crystal & space group & functional & result \\
\hline
ZnN₂F₂ & P3̄m1, no. 164 & hybrid DFT (HSE06) & calculated least direct gap 7.42 eV; calculated band gap with spin-orbit coupling 7.36 eV \\
Ba₅Sb₂P & C2/c, no. 15 & r2SCAN+rVV10 & field gradient Vzz (Sb) 2.96 ×10²¹ V/m²; field gradient's asymmetry (Sb) 0.93; quadrupole coupling size (Sb) 38.8 MHz; highest NQR line (Sb) 10.4 MHz; field gradient Vzz (P) 2.00 ×10²¹ V/m²; field gradient's asymmetry (P) 0.65 \\
MnSnS₂ & R3̄m, no. 166 & DFT (r2SCAN) & field gradient Vzz (Mn) -0.11 ×10²¹ V/m²; field gradient's asymmetry (Mn) 0.00; quadrupole coupling size (Mn) 0.860 MHz; highest NQR line (Mn) 0.258 MHz; field gradient Vzz (Sn) 10.1 ×10²¹ V/m²; field gradient's asymmetry (Sn) 0.00 \\
double perovskite Ba₂YRuO₆ & - & DFT (r2SCAN) & elastic constant (C11) 299 GPa; elastic constant (C12) 74.4 GPa; elastic constant (C44) 68.5 GPa \\
Ca2Ag3Zn4 & Fmmm & DFT (r2SCAN) & mean Bader basin volume (Ca) 14.5 Å³; mean Bader basin volume (Ag) 21.5 Å³; mean Bader basin volume (Zn) 21.0 Å³ \\
A-site-ordered perovskite YCu3Mn4O12 & Im-3 & r2SCAN+U & shear modulus 108 GPa; Young's modulus 279 GPa; Poisson ratio 0.29; density 6.01 g/cm³; hydrostatic bulk modulus 220 GPa; universal anisotropy index 0.01 \\
La₈Sb₃P₃ & C2, no. 5 & r2SCAN+rVV10 & nearest neighbours (La–P) 2.92 Å; nearest neighbours (La–Sb) 3.17 Å \\
Sc₈RhSn₂ & Immm, no. 71 & DFT (r2SCAN) & elastic constant (C44) 36.0 GPa; elastic constant (C55) 45.6 GPa; elastic constant (C66) 37.3 GPa \\
Fe3CoPd4 & C2/m & DFT (r2SCAN) & site moments (Co) 2.12 μB \\
ScRu₄ZnGa₂ & P4/mmm, no. 123 & DFT (r2SCAN) & colour CIELAB (L*) 70; colour CIELAB (a*) 6; colour CIELAB (b*) -7; colour CIELAB (C*) 9 \\
Ba₃CaPu₂O₉ & P321, no. 150 & r2SCAN+U & largest spin moment within a sphere 2.73 μB; best other order less best altermagnet -3.5 meV per magnetic atom \\
Hf₂NiPdCu₂Ga₂ & P4̄m2, no. 115 & DFT (r2SCAN) & calculated band gap 0.0 eV \\
Mg₂In₈Al & P4/mmm, no. 123 & DFT (r2SCAN) & electrons per atom (filled shells, In 5s) 1.3; band centre from the Fermi level (filled shells, In 5s) -5.01 eV; electrons per atom (filled shells, In 5p) 2.1; band centre from the Fermi level (filled shells, In 5p) -3.46 eV; electrons per atom (filled shells, Al 3p) 2.1; band centre from the Fermi level (filled shells, Al 3p) -3.85 eV \\
BaAu₂S₂ & I4₁/amd, no. 141 & r2SCAN+rVV10 & calculated least direct gap slope with log volume 1.98 eV; hydrostatic bulk modulus 40.3 GPa \\
Hf₂Zn₂Ga & C2/m, no. 12 & DFT (r2SCAN) & reflectance (450 nm) 43 %; reflectance (550 nm) 49 %; reflectance (633 nm) 49 %; reflectance (650 nm) 50 % \\
BaAs2P & C2/m & r2SCAN+rVV10 shifted to the HSE06 gap & refractive index at 589 nm (nearly perpendicular to the bc plane) 3.39; refractive index at 589 nm (at 9° from c) 3.77; refractive index at 589 nm (along b) 3.82 \\